DFT results

Q: What does r²SCAN give for Al substituting for Ir at the Σ3 (112)[1-10] symmetric tilt grain boundary in CsCl-type IrAl (substituting on the most compressed Ir site, one antisite atom per 0.88 nm²) (remark: not checked against measurements)?
A: The impurity segregation energy with respect to a substitutional lattice site in bulk IrAl (negative if bound) is -0.20 eV.